At the transition-state theory on optB88-vdW//r2SCAN+rVV10 level, the reaction N-H* + RuO4 → N-RuO3(OH)* on β-Si3N4(0001) with 6.0 Cl and 6.0 NH per nm² (1.50 nm² cell, gas at 10 Pa) (remark: r2SCAN+rVV10 missed its lab check on sticking probabilities; the product can fall back, so it assumes a further step that takes 1 s; with estimated vibrations) shows a log10(r_net / s⁻¹) per site at 150 °C, competing reactions neglected of -43.9, a log10(r_net / s⁻¹) per site at 250 °C, competing reactions neglected of -37.8, a log10(r_net / s⁻¹) per site at 350 °C, competing reactions neglected of -33.6 and a log10(r_net / s⁻¹) per site at 450 °C, competing reactions neglected of -30.6.